1. AgCu3Al3 intermetallic [I4mm]: MACE-MPA-0 (machine-learned potential) lowest optical phonon at the zone centre (negative if imaginary) 85.31 cm⁻¹
2. CIN [P4/nmm]: DFT-LDA lowest optical phonon at the zone centre (negative if imaginary) 47.84 cm⁻¹
3. Fe7Pt3PdNi3 intermetallic [P4mm]: GGA-PBEsol lowest optical phonon at the zone centre (negative if imaginary) 39.02 cm⁻¹
4. NbMo3 intermetallic [Immm]: PET-OMat-S (machine-learned potential) lowest optical phonon at the zone centre (negative if imaginary) 105.9 cm⁻¹
5. Hf5Zn [P4/mmm]: MACE-MPA-0 (machine-learned potential) lowest optical phonon at the zone centre (negative if imaginary) 55.39 cm⁻¹
6. C4H10F4GeS2 [P21/c], at 3 GPa: SevenNet-0+D3(BJ) (machine-learned potential) lowest optical phonon at the zone centre (negative if imaginary) 44.79 cm⁻¹
7. CsNa2AsSe4 [I-42m]: PET-MAD-S 1.6+D3(BJ) (machine-learned potential) lowest optical phonon at the zone centre (negative if imaginary) 30.45 cm⁻¹
8. magnesium neodymium nickel phosphide MgNdNi2P2 [P-3m1]: SevenNet-l3i5 (machine-learned potential) lowest optical phonon at the zone centre (negative if imaginary) 102.1 cm⁻¹
9. hafnium titanium silicide HfTiSi [P4/nmm]: PET-MAD-S 1.6 (machine-learned potential) lowest optical phonon at the zone centre (negative if imaginary) 94.00 cm⁻¹
10. zirconium iridium nickel silicide Zr3IrNi3Si5 [R3m]: MACE-MPA-0 (machine-learned potential) lowest optical phonon at the zone centre (negative if imaginary) 24.23 cm⁻¹
11. Cd3GeO4 [P1]: SevenNet-0 (machine-learned potential) lowest optical phonon at the zone centre (negative if imaginary) 57.00 cm⁻¹
12. Pb2GeZnTe4 [Cmmm]: PET-OMat-S (machine-learned potential) lowest optical phonon at the zone centre (negative if imaginary) -98.97 cm⁻¹
13. ZnHgSeTe [P3m1]: PET-MAD-S 1.6 (machine-learned potential) lowest optical phonon at the zone centre (negative if imaginary) 16.24 cm⁻¹
14. AsCl3 [R-3]: DFT-LDA lowest optical phonon at the zone centre (negative if imaginary) 60.69 cm⁻¹
15. Ru3Ir2Ni2 intermetallic [R-3m]: MACE-MPA-0 (machine-learned potential) lowest optical phonon at the zone centre (negative if imaginary) 50.29 cm⁻¹
16. neptunium fluoride NpF3 [P63/mmc]: SevenNet-0 (machine-learned potential) lowest optical phonon at the zone centre (negative if imaginary) 44.15 cm⁻¹
17. B3AlN3Sb [Pm]: PET-MAD-S 1.6 (machine-learned potential) lowest optical phonon at the zone centre (negative if imaginary) 110.2 cm⁻¹
18. MnRhNiGa intermetallic [Pmmm]: DFT-LDA lowest optical phonon at the zone centre (negative if imaginary) 139.7 cm⁻¹
19. zirconium indium nitride Zr3InN2 [P63/mmc]: PET-OMAD-S (machine-learned potential) lowest optical phonon at the zone centre (negative if imaginary) 49.78 cm⁻¹
20. La3RhCd3Sn2 [P-62m]: PET-MAD-S 1.6 (machine-learned potential) lowest optical phonon at the zone centre (negative if imaginary) 37.00 cm⁻¹
21. Ta3Au5 intermetallic [P4/mmm]: SevenNet-0 (machine-learned potential) lowest optical phonon at the zone centre (negative if imaginary) 43.85 cm⁻¹
22. AuCuSe [Cmcm]: GGA-PBEsol lowest optical phonon at the zone centre (negative if imaginary) 42.09 cm⁻¹
23. W2Ru7Co3 [Pm]: SevenNet-0 (machine-learned potential) lowest optical phonon at the zone centre (negative if imaginary) 13.53 cm⁻¹
24. hcp Cu [P63/mmc], biaxially strained by +1.5% in the (0001) plane: MACE-MPA-0 (machine-learned potential) lowest optical phonon at the zone centre (negative if imaginary) 109.4 cm⁻¹